Computed values

| Crystal | System | Method | Remark | Result |
|---|---|---|---|---|
| amorphous InGaZnO<sub>4</sub> quenched at 3 K/ps | O atom (neighbours Ga at 1.89 Å (which has 5 O), Zn at 2.05 Å (4 O), Zn at 2.10 Å (5 O), In at 2.19 Å (4 O)), defect-free, quenched sample 7, 1 eV broadening, energy scale calibrated to ZnO's measured peak | r2SCAN with half a core hole | not checked against measurements; a learned potential made the glass | oxygen K-edge photoabsorption cross section at peak 1 of 3 1.15 Mb; σ<sub>peak</sub> (O K-edge, 2nd of 3 peaks) 1.02 Mb; σ<sub>peak</sub> (O K-edge XAS, peak 3 of 3) 0.69 Mb |
| amorphous Ga-Zn-O with Ga:Zn = 5:1 | O atom (neighbours Ga at 1.83 Å (which has 4 O), Zn at 1.91 Å (4 O), Ga at 1.91 Å (5 O)), defect-free, quenched sample 3, 1 eV broadening, energy scale calibrated to ZnO's measured peak | r2SCAN with half a core hole | not checked against measurements; a learned potential made the glass | oxygen K-edge photoabsorption cross section at peak 1 of 4 1.06 Mb; σ<sub>peak</sub> (O K-edge, 2nd of 4 peaks) 0.78 Mb; σ<sub>peak</sub> (O K-edge XAS, peak 3 of 4) 0.71 Mb; photoabsorption cross-section σ at O K-edge peak 4 of 4 0.62 Mb |
| amorphous Ga-Zn-O with Ga:Zn = 2:1 | O atom (neighbours Ga at 1.84 Å (which has 5 O), Ga at 1.85 Å (4 O), Ga at 1.86 Å (4 O)), defect-free, quenched sample 3, 1 eV broadening, energy scale calibrated to ZnO's measured peak | r2SCAN with half a core hole | not checked against measurements; a learned potential made the glass | oxygen K-edge photoabsorption cross section at peak 1 of 3 1.34 Mb; σ<sub>peak</sub> (O K-edge, 2nd of 3 peaks) 1.48 Mb; σ<sub>peak</sub> (O K-edge XAS, peak 3 of 3) 0.43 Mb |